Calculated properties

| Crystal | Case | Functional | Remark | Result |
|---|---|---|---|---|
| bare Ru(0001) | reaction Cu(dmap)2 → Cu(dmap)* + dmap* (Cu(dmap)2 = bis(1-dimethylamino-2-propoxo)copper), 1.57 nm² cell | RPBE//r2SCAN+rVV10 | r2SCAN+rVV10 missed its lab check on barriers; a higher saddle may lie on the way; the adsorbed molecule has a nearly broken bond | activation barrier from the adsorbed state 0.94 eV |
| bare Cu(111) surface | reaction HfCp(NMe2)3 → C11H22HfN3* + H* (by C-H scission; HfCp(NMe2)3 = (cyclopentadienyl)tris(dimethylamido)hafnium) at a full inhibitor layer of butanoic acid (bound by nPrCOOH → C4H7O2* + ½ H2; 6.1 per nm²), 1.48 nm² surface unit cell, gas-phase pressure of 10 Pa | transition-state theory on optB88-vdW//r2SCAN+rVV10 | not checked against measurements; a surface atom is drawn up, over an unknown barrier; from a constrained structure, not a true saddle; the final products' energy is unknown; the inhibitors move aside, over an unknown barrier; with estimated vibrations | log10 of the net turnover frequency in s⁻¹ at 150 °C, neglecting competing reactions -33.5; log10 of the net turnover frequency in s⁻¹ at 250 °C, neglecting competing reactions -27.6; log10 of the net turnover frequency in s⁻¹ at 350 °C, neglecting competing reactions -23.6 |
| amorphous Si3N4 with 4.3 NH2 and 4.3 NH per nm² | reaction N-H* + Ru(EtCp)(NC4H4) → N-Ru(EtCp)* + pyrrole (Ru(EtCp)(NC4H4) = (ethylcyclopentadienyl)(pyrrolyl)ruthenium), 1.16 nm² cell | rev-vdW-DF2//r2SCAN+rVV10 | not checked against measurements; its edge-sharing tetrahedra may be unusually reactive; one patch of a glass that a learned potential made; the slab has a lower form | energy of the separated products relative to the separated reactants, with surface annealing 0.66 eV |
| non-crystalline HfO$_2$ with 6.7 surface OH groups per square nanometer | reaction [C4H9S]* + InMe3 → Me* + [C4H9S]InMe2 (InMe3 = trimethylindium) at a full inhibitor layer of butanethiol (bound by BuSH + OH* → C4H9S* + H2O; 3.3 per nm²), 1.19 nm² surface unit cell, gas-phase pressure of 10 Pa | transition-state theory on ωB97M-V//r2SCAN+rVV10 | not checked against measurements; from a constrained structure, not a true saddle; one patch of a glass that a learned potential made; the products lie above the transition state; the separated products may be too high; with estimated vibrations | log10 of the net turnover frequency in s⁻¹ at 150 °C, neglecting competing reactions -2.5; log10 of the net turnover frequency in s⁻¹ at 250 °C, neglecting competing reactions -1.0; log10 of the net turnover frequency in s⁻¹ at 350 °C, neglecting competing reactions -0.5 |
| bare W(110) | reaction C4H9S* + H2 → BuSH + H* at a full inhibitor layer of butanethiol (bound by BuSH → C4H9S* + ½ H2; 6.1 per nm²), 1.48 nm² cell | rev-vdW-DF2//r2SCAN+rVV10 | r2SCAN+rVV10 missed its lab check on layers' densities and losses; a higher saddle may lie on the way; a lower path may exist | apparent barrier (transition state vs. separated reactants) 0.84 eV; greatest barrier out of a local minimum on the reaction path 1.72 eV |
| clean (100)-oriented TiN surface | reaction Mo(MeCp)(CO)2(NO) → O* + C8H7MoNO2* (Mo(MeCp)(CO)2(NO) = dicarbonyl(methylcyclopentadienyl)(nitrosyl)molybdenum) at a full inhibitor layer of aniline (bound by aniline → C6H6N* + ½ H2; 4.5 per nm²), less one molecule per cell,, 1.78 nm² surface unit cell, gas-phase pressure of 10 Pa | transition-state theory on rev-vdW-DF2//r2SCAN+rVV10 | not checked against measurements; from a constrained structure, not a true saddle; other bonds change too; the top may be a constrained point on the way into the layer; with estimated vibrations | base-10 logarithm of the reverse rate coefficient in s⁻¹ at 250 °C -11.9 |
| amorphous SiO$_2$ with a methylated surface, used as a model of SiOCH, having 2.8 Si-CH$_3$ and 1.4 OH per square nanometer | reaction CCTBA → Co2(CO)5(C6H10)* + CO (CCTBA = dicobalt hexacarbonyl tert-butylacetylene), slab cell with a surface area of 1.45 nm² | ωB97M-V//r2SCAN+rVV10 | not checked against measurements; its electronic state is in doubt; one patch of a glass that a learned potential made; the slab may have a lower form | E(separated products) − E(separated reactants) 0.23 eV |